BaAuP (Cmcm) by r2SCAN+rVV10 => G 21.7 GPa, modulus of elasticity in tension 55.8 GPa, lateral contraction ratio ν 0.29, mass density 7.43 g/cm³, bulk modulus 42.2 GPa, universal elastic anisotropy index 1.8
LaMgMnGe2 (I-4m2) by DFT (r2SCAN) => G 53.7 GPa, modulus of elasticity in tension 129 GPa, lateral contraction ratio ν 0.20, mass density 5.77 g/cm³, bulk modulus 72.1 GPa, universal elastic anisotropy index 0.08
MnCu2Au2 (C2/m) by DFT (r2SCAN) => G 40.8 GPa, modulus of elasticity in tension 112 GPa, lateral contraction ratio ν 0.37, mass density 13.1 g/cm³, bulk modulus 142 GPa, universal elastic anisotropy index 1.5
Y8As4PS3 (R-3m) by DFT (r2SCAN) => G 60.3 GPa, modulus of elasticity in tension 147 GPa, lateral contraction ratio ν 0.22, mass density 5.11 g/cm³, bulk modulus 88.0 GPa, universal elastic anisotropy index 0.55
Pt6GaSn (P4/mmm) by DFT (r2SCAN) => G 75.1 GPa, modulus of elasticity in tension 203 GPa, lateral contraction ratio ν 0.35, mass density 18.1 g/cm³, bulk modulus 230 GPa, universal elastic anisotropy index 0.09
BaAg2BiAs (P4/nmm) by r2SCAN+rVV10 => G 25.7 GPa, modulus of elasticity in tension 67.4 GPa, lateral contraction ratio ν 0.31, mass density 8.21 g/cm³, bulk modulus 60.1 GPa, universal elastic anisotropy index 0.11
Au6Ge2Sb (C2/m) by DFT (r2SCAN) => G 18.2 GPa, modulus of elasticity in tension 51.5 GPa, lateral contraction ratio ν 0.42, mass density 13.4 g/cm³, bulk modulus 103 GPa, universal elastic anisotropy index 4.2
KTlPb2Cl6 (R3) by r2SCAN+rVV10 => G 3.8 GPa, modulus of elasticity in tension 10.6 GPa, lateral contraction ratio ν 0.40, mass density 4.51 g/cm³, bulk modulus 11.7 GPa, universal elastic anisotropy index 5.5